DFT results

We ran HSE06 on r2SCAN geometries on an In atom (bonded to 5 O; 3.95 Å from the defect) at interstitial H (charge +1; as a hydroxyl; nearest metals Ga at 2.3 Å, Ga at 2.5 Å, In at 2.5 Å, Ga at 2.6 Å and Ga at 3.0 Å) in amorphous ternary oxide containing indium and gallium in a mole ratio of 1 to 5 (remark: such values missed their lab check, which had only other elements; a learned potential made the glass) and found that its quadrupole coupling C_Q of ¹¹⁵In is 307 MHz.
We ran PBEsol on r2SCAN geometries on the recoil ejection of AlCl2 from the surface of initially adsorbate-free Al(111) slab with Cl added at an areal density of 10.9 nm⁻² (whole AlCl2 group kicked along the outward surface normal, 2 Al–Cl bonds to the surface, group's Al atom 1.96 Å below the topmost atom, 0.83 nm² cell, 0 K) (remark: the same calculation in r2SCAN missed its lab check on differences between elements' cohesive energies) and found that its frozen-atom removal energy (to take neutral AlCl2 far away with every atom frozen) is 3.60 eV.
We ran r2SCAN+rVV10 on the reaction O-H* + InMe3 → O-InMe2* + CH4 (first ligand exchange) on GaN(0001), 3/4 OH- and 1/4 H2O-terminated at the surface Ga atoms (surface cell area 1.05 nm²) (remark: other bonds change too; the polar slab has an unscreened field) and found that its length of the new In-O bond in the product is 2.19 Å.
When Sc on Al's site next to a vacancy of N in wurtzite AlN [P63mc] (charge +3, atom: N with 3 Al at 1.88 to 1.89 Å and 1 Sc at 2.00 Å, 2.0 Å from the defect) is calculated with HSE06 ΔSCF on r2SCAN geometries (remark: such values missed their lab check), the core-level N 1s binding-energy shift (relative to the perfect crystal) is 1.04 eV.
We ran RPBE on r2SCAN geometries on a recoiling Hf atom in HfO2 (monoclinic baddeleyite structure, axes a < b < c, β = 99°, bonded to 7 O, 192-atom cell at 0 K, kicked along [-1 0.71 -0.52], 22° from pointing at a bonded neighbour, on a line that passes 0.8 Å from the O atom 4.9 Å ahead, one trajectory after a recoil of 32.6 eV) (remark: not checked against measurements) and found that its potential energy over the perfect crystal's (at the trajectory's highest frame) is 23.31 eV.
We ran rev-vdW-DF2 on an individual iron atom adsorbed on Si(111) whose outermost atoms are each terminated by one hydrogen atom (including reactions with the surface) (remark: the same calculation in r2SCAN+rVV10 missed its lab check; an atom lies within the surface; it reacts with the surface, and a lower structure may well be missing) and found that its binding energy against the free atom (positive if bound) is 3.33 eV.
When the band of the torsion of OH bonded to Si (one mode per cell) at the reacting site after the step O-H* + HfI4 → O-HfI3* + HI on α-cristobalite SiO2(101) with a single-silanol density of 4.9 nm⁻² (1.6 nm² supercell) is calculated with DFT (PBEsol) (remark: not checked against measurements; the product may have lower forms; rough, from few k-points), the infrared intensity (per cell, summed over both in-plane directions) is 83 km/mol.
When an O atom (bonded to 1 Ga and 2 Zn at 1.84 to 1.93 Å) in amorphous ternary oxide containing gallium and zinc in a mole ratio of 2 to 1 (defect-free quenched configuration #8) is calculated with HSE06 on r2SCAN geometries (remark: such values missed their lab check; a learned potential made the glass), the quadrupole coupling C_Q of ¹⁷O is 5.16 MHz.
We ran r2SCAN+rVV10 on one triplet O2 molecule in non-crystalline La2Si2O7 (at one cell's bottleneck, in a ring of 2 La, 2 Si and 4 O atoms, centred 2 Å from the nearest atom of the undisturbed glass, closest contact O to O 2.37 Å, at the transition state) (remark: a learned potential made the glass; bonds of the glass change; the search can miss sites where the gas takes an electron or reacts; a lower path may be missing) and found that its harmonic wavenumber of the guest with the glass held still (highest mode) is 1430 cm-1, its harmonic wavenumber of the guest with the glass held still (2nd highest mode) is 350 cm-1, its harmonic wavenumber of the guest with the glass held still (3rd highest mode) is 290 cm-1, its harmonic wavenumber of the guest with the glass held still (4th highest mode) is 250 cm-1 and its harmonic wavenumber of the guest with the glass held still (5th highest mode) is 230 cm-1.
When Si(CH2SiH3)(OH)2-NHSiH3 + NH4⁺/F⁻ (aqueous Si–N cleavage, SiCN cluster model) (3 extra explicit H2O, [preassociated etchant] = 1 M, associative mechanism) is calculated with ωB97M-V/SMD//B3LYP-D4 (remark: this method missed its lab check; the change with temperature is unreliable; ωB97M-V's Si-N barriers are far below those from measured etch rates), the Gibbs energy barrier at 80 °C (largest rise from the reactants or any minimum reached first) is 62.6 kJ/mol and the log10 of the Eyring rate per bond in s⁻¹ (80 °C, 1 mol/L of preassociated etchant) is 3.6.
When a Ga atom (bonded to 4 O; 3.92 Å from the defect) at an O vacancy (charge 0; the missing O was bonded to 3 Ga; nearest metals Ga at 1.6 Å, Ga at 1.7 Å, Ga at 2.3 Å, Ga at 2.9 Å and Ga at 3.1 Å) in amorphous In-Ga oxide (In:Ga = 1:2) is calculated with HSE06 on r2SCAN geometries (remark: such values missed their lab check; a learned potential made the glass), the quadrupole coupling C_Q of ⁷¹Ga is -32.3 MHz.
When Fe at an interstitial site in InAl3As4 [P-43m] (chemically ordered alloy) is calculated with r2SCAN with HSE06 band edges (remark: a lower state may be missing; such peaks were too low in GaN), the emission peak if radiative (hole capture at charge 0) is 1.14 eV.
We ran PBEsol on r2SCAN geometries on Nb diffusion via vacancies in Ta2AlC [P63/mmc] (substituting for Al, as a complex with a vacant Al site) (remark: the same calculation in r2SCAN missed its lab check; diffusion in real samples may be far faster) and found that its activation energy of diffusion with equilibrium vacancies (against bulk Al) is 4.29 eV.
When a free-standing (100) nanofilm (thickness 2.93 nm) of titanium monosilicide (TiSi) [Pnma] (atomic layers: 36, termination: Ti on Si (both faces), unrelaxed first interlayer spacing: 0.86 Å, temperature: 300 K, current direction: [001]) is calculated with RPBE on rescaled r2SCAN geometries (remark: not checked against measurements), the ballistic conductance per width is 7.38 G₀/nm, the ballistic conductance per cross-sectional area is 0.193 ×10¹⁵ S/m², the ratio to the bulk's ballistic conductance per area is 0.823 and the ratio to the bulk's conductivity (at the same constant relaxation time) is 0.511.
We ran hybrid DFT (HSE06) on La substituting for Hf in zircon-type hafnium silicate (charge 0, spin 1/2, about C1 symmetry, nucleus: Hf with 8 O at 2.03 to 2.30 Å, 2.09 Å from the atom with the most spin) (remark: the defect's images may have set the spin's place; the isotropic part lacks core polarization) and found that its isotropic ¹⁷⁷Hf hyperfine coupling a is -17.7 MHz and its axial ¹⁷⁷Hf hyperfine coupling b (A∥ = a + 2b) is -0.59 MHz.
When grain boundary diffusion of Li along the Σ5 (310)[001] symmetric tilt grain boundary in fcc Rh is calculated with RPBE (remark: the same calculation in r2SCAN missed its lab check; may depend on the cell's width), the migration barrier of the Li interstitial or interstitialcy (along [001]) is 1.44 eV and the migration barrier of the Li interstitial or interstitialcy (along [1-30]) is 0.99 eV.
When N on O's site next to W on Hf's site in HfZrO4 [Pc] (polar orthorhombic phase, Hf and Zr in alternate (001) planes, charge 0, at a 3-fold site of O, C1 symmetry, local vibrational mode: the only one, mainly a stretch of W-N) is calculated with DFT (r2SCAN) (remark: its lab check passed, but had no case like this), the isotope shift of the harmonic wavenumber (¹⁵N in place of ¹⁴N at the defect's N) is -28.3 cm-1.
When Zn in place of one N atom 2.1 Å below the TiN(100) surface is calculated with BEEF-vdW on rescaled rev-vdW-DF2 geometries (remark: the same calculation in rev-vdW-DF2 missed its lab check on pure metals), the substitution energy (Zn taken from solid Zn, N returned to gaseous NH3 minus 3/2 H2) is 6.11 eV and the segregation energy (from the like site 4.3 Å deep, negative if this site is favored) is -0.10 eV.
We ran LAK on r2SCAN geometries on an O atom (bonded to 3 Ga; 2.72 Å from the defect) at an O vacancy (charge 0; the missing O was bonded to 3 Ga; nearest metals Ga at 1.4 Å, Ga at 1.6 Å, Ga at 2.3 Å, Ga at 3.1 Å and Ga at 3.6 Å) in amorphous Ga2O3 (a-Ga2O3) (remark: such values missed their lab check; a learned potential made the glass) and found that its quadrupole coupling C_Q of ¹⁷O is 4.74 MHz.
When zinc telluride (ZnTe) [F-43m] (fully relaxed (111)[-1-12] shear deformation) is calculated with DFT (r2SCAN) (remark: on a k-mesh that may miss the band edges), the calculated band gap (at 0% shear strain) is 1.78 eV, the calculated band gap (at 1.4% shear strain) is 1.75 eV, the calculated band gap (at 3.5% shear strain) is 1.69 eV, the calculated band gap (at 7% shear strain) is 1.59 eV, the calculated band gap (at 10.5% shear strain) is 1.47 eV and the calculated band gap (at 14% shear strain) is 1.28 eV.
We ran RPBE on Mn_5 cluster on the bare (0001) surface of θ-TaN with Ta as the outermost layer (lowest-energy geometry found, no chemical reaction with the support) (remark: the same calculation in r2SCAN+rVV10 missed its lab check; a larger cell may hold a lower, longer shape) and found that its binding energy per atom against isolated adatoms (positive if bound) is 0.14 eV, its energy to detach one atom as an isolated adatom is 0.16 eV, its binding energy per atom against free atoms (positive if bound) is 3.16 eV and its energy to split into adsorbed clusters of 3 and 2 atoms is 0.38 eV.
When an ordered monolayer of the amine C10H6F17N (R-NH2 → RNH2*, R = 1H,1H,2H,2H-perfluorodecyl) on (0001) face of bare ruthenium is calculated with rev-vdW-DF2 (remark: not checked against measurements; a small difference, which magnifies errors), the reaction energy per added molecule (on going from 2.27 to 2.65 per nm², negative if favourable) is -2.1 eV and the reaction energy per added molecule (on going from 2.65 to 3.17 per nm², negative if favourable) is -1.4 eV.
When Re substituting for Si in 4H-silicon carbide (4H structure, defect on Si_h with net charge +1 and 2 unpaired electrons, carrier scattering not included, 1e20 defects per cm³, mean over crystal directions) is calculated with r2SCAN + T-matrix and Boltzmann transport (remark: this method missed its lab check on dopants that give free carriers; the defect's scattering is probably a little low; leaves out scattering by the defect's spin or reorientation), the lattice thermal conductivity at 300 K (with only the defect's force-constant change) is 315 W/(m K).
When C on O's site next to Ca on Al's site in α-Al2O3 [R-3c] (charge -1, spin 1, about C1 symmetry, nucleus: Al with 5 O at 1.87 to 2.03 Å and 1 C at 1.91 Å, 1.91 Å from the atom with the most spin) is calculated with r2SCAN on HSE06 geometries, the quadrupole coupling eQVzz/h of ²⁷Al is -13.3 MHz and the net spin on the atom (in its Voronoi cell) is 0.003 electrons.
When the ZrSSe-on-GaSe bilayer, AbbA AcB stacked, with the ZrSSe layer ordered Se-Zr-S upward (stacking notation starts at the bottom, capitals mark anions, common in-plane lattice imposed on the layers) is calculated with r2SCAN+rVV10 (remark: not checked against measurements), the energy relative to AbbA BaC stacking is 62.57 meV per unit cell, the interlayer spacing between the facing atomic planes is 3.814 Å and the electrostatic potential step (vacuum above minus below) is -52.5 mV.
When the 11 non-hydroxyl O atoms (those within 4 Å of the defect) at interstitial H (charge +1; as a hydroxyl; nearest metals In at 2.8 Å, In at 2.9 Å, In at 2.9 Å, In at 3.0 Å and In at 3.0 Å) in amorphous In-Ga-Zn oxide (In:Ga:Zn = 10:1:1) is calculated with DFT (r2SCAN) (remark: not checked against measurements; a learned potential made the glass; includes a lasting rearrangement of the glass; without the cell's charged background, about 0.2 eV higher per unit of positive charge), the mean initial-state O 1s binding-energy shift (relative to the same atoms without the defect) is -0.12 eV.
When chemical (antisite) disorder in trichromium silicide (Cr3Si) [Pm-3n] (Bragg–Williams order parameter 0.75, with 1 for perfect order and 0 for complete disorder, initialized ferromagnetically) is calculated with DFT (PBEsol), the root-mean-square displacement of the atoms from their lattice sites is 0.03 Å and the largest principal strain against the perfect crystal at equal volume (in any cell, uncertain by up to 2 points) is 0.1 %.
We ran harmonic transition-state theory on RPBE//rev-vdW-DF2 on surface reaction SiH3CH3* → CH3* + SiH3* over Si-terminated tetragonal MoSi2(112) pre-covered by 19.4 Mo atoms per square nanometre (1.24 nm² surface supercell) and found that its log10 of the reaction probability per collision from the gas (300 °C) is 0.0.
We ran harmonic transition-state theory on r2SCAN+rVV10//rev-vdW-DF2 on Ir(Me-amd)(CO)2* → Ir(CH3NC(CH3)NCH2)(CO)2* + H* on Ir(111) with 7.4 Si nm⁻² preadsorbed (1.61 nm² cell, Me-amd: N,N'-dimethylacetamidinate) (remark: the same calculation in rev-vdW-DF2 missed its lab check on clean surfaces' barriers; the surface itself rearranges; may be too fast, as any rise to the separated fragments isn't counted) and found that its log10 of the forward rate constant in s⁻¹ (200 °C) is 2.3, its log10 of the forward rate constant in s⁻¹ (300 °C) is 4.2, its log10 of the forward rate constant in s⁻¹ (400 °C) is 5.5 and its log10 of the reaction probability per collision from the gas (300 °C) is 0.0.
We ran PBE0-D3(BJ)/SMD//B3LYP-D4 on Si-C bond rupture in the SiF3-CH2OH model cluster by HF(aq), representing a pristine or plasma-processed low-k film (3 added explicit waters, c(etchant) = 1 mol/L, associative path instead of the lowest path located) (remark: this method missed its lab check) and found that its Gibbs energy barrier at 25 °C (largest rise from the reactants or any minimum reached first) is 125.5 kJ/mol.
We ran RPBE//rev-vdW-DF2 on the reaction AlI3* → AlI2* + I* on Al-terminated Al3Ti(110) precovered with 17.9 Ti per nm² (1.4 nm² cell) (remark: the surface itself rearranges; the program warned about an electronic state; the saddle is mainly another motion than the bond's breaking; the clean surface's value is doubtful; further bonds break past the saddle; it binds differently on the clean surface) and found that its energy of the transition state less that on the clean surface, both relative to the gas is -1.58 eV.
When an O atom (bonded to 3 Ga; 3.52 Å from the defect) at interstitial H (charge -1; as a hydroxyl; nearest metals Ga at 2.5 Å, Zn at 2.6 Å, Ga at 2.7 Å, Zn at 2.8 Å and Ga at 3.0 Å) in amorphous Ga-Zn oxide (Ga:Zn = 5:1) is calculated with HSE06 on r2SCAN geometries (remark: such values missed their lab check; a learned potential made the glass; metals trap two of the electrons), the quadrupole coupling C_Q of ¹⁷O is 6.07 MHz.